Simulation summary

At the rev-vdW-DF2 level, the NO adsorbate on Ir(211) (remark: this method missed its lab check) shows an adsorbate binding energy (negative = attractive) of -2.93 eV and an E_f [NH3(g)/H2O(g)/H2(g) reference] of 1.28 eV.
At the RPBE-D3//r²SCAN+rVV10 level, NiCp2 adsorbed on Si(100)-(2×1), with one Cl on each dimer atom (coverage 0.85 per nm², intact) (remark: not checked against measurements; the gap nearly closes, so it's sensitive to the cell and method) shows an electronic adsorption energy ΔE_ads, exothermic negative of -0.53 eV.
At the ωB97M-V//r²SCAN+rVV10 level, HfCl4 on the clean diamond(100)-(2×1) surface with symmetric dimers (undissociated, 0.99 molecules/nm²) (remark: the same calculation in r2SCAN+rVV10 missed its lab check) shows an electronic adsorption energy ΔE_ads, exothermic negative of -1.84 eV.
At the rev-vdW-DF2 level, adsorbed OH on a bare β-Mo2N (001) surface (undissociated, 0.69 molecules/nm²) (remark: the same calculation in r2SCAN+rVV10 missed its lab check; the surface is metastable, as it has a lower form) shows an electronic adsorption energy ΔE_ads, exothermic negative of -4.01 eV.